Simulation summary

| compound | theory | remark | result |
|---|---|---|---|
| gas-phase reaction InBrI⁻ → InBr + I⁻ | ωB97M-V//ωB97X-D3(BJ) | not checked against measurements | dissociation energy at 0 K 1.20 eV |
| the gas-phase reaction Pb(NEt2)2 → Pb(NEt2) + NEt2 | a collision-limit estimate on ωB97M(2)//PBE0-D3(BJ) | not checked against measurements | log10 of an upper bound on the high-pressure rate constant in s⁻¹ at 200 °C -0.9; log10 of an upper bound on the high-pressure rate constant in s⁻¹ at 300 °C 2.8; log10 of an upper bound on the high-pressure rate constant in s⁻¹ at 400 °C 5.4 |